DFT results

| formula | case | functional | remark | result |
|---|---|---|---|---|
| gas-phase reaction Sc(Me-amd)Cp2 → Sc(Me-amd)Cp + Cp | Me-amd: N,N'-dimethylacetamidinate | optB88-vdW//PBE0-D3(BJ) | not checked against measurements | Δ$_{r}$H(298 K) 392.5 kJ mol⁻¹ |
| CH$_{3}$CH$_{2}$CH$_{2}$CH$_{3}$ surface species on an WSi$_{2}$(112) slab (tetragonal, Si-terminated) | - | rev-vdW-DF2 | - | zero-point energy change on adsorption (ΔZPE) 0 eV; q$_{ads}$ (Bader) -0.04 e; change in work function due to adsorption of one adsorbate per 1.24 nm² -0.14 eV; highest unscaled harmonic adsorbate frequency ω$_{max}$ 3000 cm^-1 |
| aqueous conversion of [TiCl(H2O)5]³⁺ (octahedral, singlet) to [TiCl(H2O)7]³⁺ (square antiprismatic, singlet) | H₂O(l) used to balance the equation | LC-ωPBE-D3(BJ)/SMD//B3LYP-D4 with no outer waters | not checked against measurements | ΔG⦵ at 25 °C 41.7 kJ mol⁻¹ |
| EtOH adsorbed on bare Ni(111) | coverage 1.20 per nm², intact | r2SCAN+rVV10 | - | adsorbate net charge from Bader analysis 0.01 e; work function change upon adsorption -1.02 eV; modulus of the adsorbate's Hirshfeld-projected spin magnetic moment 0.02 μ_B |
| oxygen vacancy in amorphous In–Ga–Zn–O (In:Ga:Zn = 1:2:1) | 171-atom supercell, sample 1 | HSE06 (relaxed in HSE06) | a learned potential made the glass; not checked against measurements | long-range diffusion barrier relative to the most stable site, q = +2 1.57 eV |
| MAX-phase AlTi$_{2}$N | r2SCAN lattice parameters and atomic positions | HSE06 + Boltzmann transport with a constant relaxation time | the same calculation in r2SCAN missed its lab check on Hall coefficients for a constant mean free path | ordinary R$_{H}$ (B ∥ a, B → 0, 295 K) -2.19 ×10⁻¹⁰ m³/C; low-field ordinary R$_{H}$ (295 K, H ∥ c) -2.46 ×10⁻¹⁰ m³/C; ordinary ⟨R$_{H}$⟩ (295 K, B → 0, orientation average) -2.28 ×10⁻¹⁰ m³/C |
| Ru(0001)-(2×2) with 0.25 ML of O in hcp sites | C atom (bonded to H and 2 C, and to Ru of the surface; one of 6 alike) of intact adsorbed benzene, 0.99 nm⁻² coverage | r2SCAN ΔSCF on r2SCAN+rVV10 geometries | its lab check passed, but had no case like this | binding energy E$_{b}$ of the carbon 1s level with respect to the Fermi energy after calibration to one experimental line 284.15 eV |
| silicon (Si) | C$_\text{Si}$–Zn$_\text{Si}$ center, charge -1, Cs but nearly C3v symmetry, local vibrational mode: the 2nd highest of 3 | RPBE at r2SCAN's lattice | - | harmonic mode frequency ω (64-site supercell, Brillouin zone sampled at one point) 648 cm^-1 |
| splitting of surface-bound CHNH$_{2}$ into surface-bound CNH$_{2}$ and one hydrogen adatom on the nickel/silicon-terminated (010) face of NiSi (b the shortest axis, c the longest) | - | optB88-vdW//rev-vdW-DF2 | not checked against measurements | surface reaction energy ΔE, each adsorbate in its own cell 0.30 eV |
| amorphous In-Zn mixed oxide with a molar In-to-Zn ratio of 1:3 | In atom (bonded to 5 O; 2.36 Å from the defect) at interstitial H (charge -1; as a hydroxyl; nearest metals Zn at 2.2 Å, In at 2.4 Å, Zn at 2.5 Å, In at 2.6 Å and Zn at 2.6 Å) | r2SCAN meta-GGA | not checked against measurements; a learned potential made the glass; it may ionize in a larger cell; metals trap two of the electrons, and in HSE06 such forms are almost never as stable as charge +1; includes a lasting rearrangement of the glass; without the cell's charged background, about 0.2 eV higher per unit of positive charge; with the core hole its sign may differ | initial-state In 1s core-level shift (CLS) from the mean In binding energy in the defect-free film -0.44 eV; initial-state indium 1s core-electron binding energy minus that of the same atom without the defect 0.00 eV |
| calcium-doped HfO$_{2}$ in the polar Pca2_1 phase, Ca on 3.12% of cation sites with compensating V_O on 1.56% of O sites | biaxially strained (+3%) (111) film, single Hf$_{31}$CaO$_{63}$ SQS, coherent polarization reversal by exchange of the polar and nonpolar spacer layers | r2SCAN+rVV10 | - | mean distance moved by the anions relative to the cations 0.469 angstrom; effective charge of an anion over its travel -1.93 e |
| aqueous cleavage of the Al-O bond of Al(OH)2(H2O)-OSi(OH)3 (a cluster model of a silicate of Al) by water (helped by NH3) | hydrolysis reaction, 3 additional explicit waters, etchant concentration 1 mol/L | LC-ωPBE-D3(BJ)/SMD//B3LYP-D4 | this method missed its lab check; the change with temperature is unreliable; the metal has fewer neighbors than in many solids, so may react far more easily than its film; the metal may hold too few waters; ωB97M-V's barriers on metals are below measured ones; forms with a further bridge, which can be much lower, were left out | decadic logarithm of the Eyring–Polanyi rate per bond in s⁻¹ at 80 °C with etchant at 1 mol dm⁻³ 0.6 |
| HCOO on the (111) surface of rhodium precovered with 9.9 CO species per nm² | surface cell area 1.01 nm² | r2SCAN+rVV10//rev-vdW-DF2 | the same calculation in rev-vdW-DF2 missed its lab check on clean surfaces; the slab's lower magnetic state isn't used | ΔE$_{form}$ with H$_{2}$O, CH$_{4}$ and H$_{2}$ gases as the energy reference 1.66 eV; E$_{ads}$ − E$_{ads}$(clean surface), positive if weaker 0.50 eV |
| clean Mo(110) | bis(tert-butylimido)bis(dimethylamido)molybdenum adsorbed on a full inhibitor layer of butanethiol (bound by BuSH → C4H9S* + ½ H2; 5.9 per nm²), 1.54 nm² supercell | r2SCAN+rVV10 | not checked against measurements | adsorption energy of the intact molecule, negative when bound -0.67 eV |
| gas-phase reaction SeH(NEt2) → SeH(NHEt) + C2H4 | - | PBE0-D3(BJ) | - | magnitude of the imaginary frequency at the transition state 1280 cm^-1; transition-state C-H bond length (bond being broken) 1.683 angstrom; transition-state N-C bond length (bond being broken) 1.543 angstrom; transition-state N-H bond length (bond being formed) 1.156 angstrom |
| gaseous GaH2(NMe2) | name: (dimethylamido)dihydridogallium | PBE0-D3(BJ)//ωB97X-D3(BJ) | - | vertical ionisation energy (VIE) 8.18 eV |
| zinc-doped ZrO$_{2}$ in the polar Pca2_1 phase, Zn on 3.12% of cation sites with compensating V_O on 1.56% of O sites | zero stress, single Zr$_{31}$ZnO$_{63}$ SQS, homogeneous polarization switching via Pbcm, O ions crossing the cation planes | r2SCAN meta-GGA | not checked against measurements | energy barrier for polarization reversal 134.1 meV per formula unit; energy of the switched state relative to the initial state, with the dopant sites unchanged 0.0 meV per formula unit; switched charge density along c divided by two (P$_{s}$) 67.3 μC/cm2 |
| fragmentation of gaseous CuF(NH$_{2}$) into CuF and NH$_{2}$⁻ upon electron capture | - | B2GP-PLYP-D3(BJ)//ωB97X-D3(BJ) | not checked against measurements; the double hybrid and the other functionals disagree | 0 K thermochemical threshold energy 1.18 eV |
| InP(110) (clean surface) | reaction Si2H6(g) → SiH3* + SiH3* (dissociative adsorption; SiH3 goes to the In atom and SiH3 to the P atom) at two top atoms that surface each other across a trough (bare In and bare P), 1.47 nm² supercell | r2SCAN+rVV10 | charges from the smooth valence density | net Bader charge of the reacting In at the TS 0.86 e; net Bader charge of the reacting P at the TS -0.94 e |
| O-deficient site (V_O) with added N close to the a-HfO$_{2}$/a-In$_{3}$GaZn$_{2}$O$_{8}$ interface | 2.9 angstroms inside the In$_{3}$GaZn$_{2}$O$_{8}$ (amorphous) from interface 1 | HISS | one site in one model; includes a wider rearrangement of the stack; its depth differs with its charge; the same calculation in HSE06 missed its lab check | thermodynamic transition level ε(+4/+3) relative to the valence band maximum of amorphous In$_{3}$GaZn$_{2}$O$_{8}$ 1.46 eV |
| carbon-bridged OSG (SiCOH) with bridging CH$_{2}$:O = 1:3 (model Si$_{32}$C$_{16}$O$_{48}$H$_{32}$) | reaction Si-C + H2O → Si-OH + H-C of one molecule with one Si-C bond, after the molecule has cleaved one typical 1.86 Å bond between the attacked Si center with 2 O and 2 C ligands and a leaving C connected to 2 H and 2 Si at 108, 110 and 118 degrees to that bond | r2SCAN+rVV10 | the glass is a bond-switching model | d(Si–C) between the attacked and leaving atoms 3.63 angstrom; Si···O separation of the attacked centre and the guest molecule's O 1.64 angstrom; distance between the attacking molecule's oxygen and the transferring hydrogen 2.51 angstrom; interatomic distance between the departing C and the migrating H 1.09 angstrom |
| bare Cu(111) | reaction C4H9S* + NH3 → BuSH + NH2* at a full inhibitor layer of butanethiol (bound by BuSH → C4H9S* + ½ H2; 6.1 per nm²), 1.48 nm² cell | RPBE//r2SCAN+rVV10 | r2SCAN+rVV10 missed its lab check on layers' densities and losses; a higher saddle may lie on the way | E$_{TS}$ relative to the separated reactants 2.55 eV |
| the reaction Mo(NH2)(CO)4* → Mo(NH)(CO)4* + H* on Mo/N-terminated β-Mo2N(001) | - | harmonic transition-state theory on optB88-vdW//rev-vdW-DF2 | the same calculation in rev-vdW-DF2 missed its lab check on barriers; only an estimate, as no saddle converged | lg(k$_{fwd}$/s⁻¹) at 200 °C 3.8; lg(k$_{fwd}$/s⁻¹) at 300 °C 5.7; lg(k$_{fwd}$/s⁻¹) at 400 °C 7.0; log10 of the reverse rate constant in s⁻¹ at 300 °C, per site at unit coverages 3.9 |
| TiN(111), with a full layer of O in the places of the next N, and H on one O in three | (ethylcyclopentadienyl)(pyrrolyl)ruthenium adsorbed, 0.93 nm² cell | r2SCAN+rVV10 | - | closest approach of the molecule's N to any surface H atom 1.54 angstrom; net Bader charge on the adsorbed molecule 0.09 e |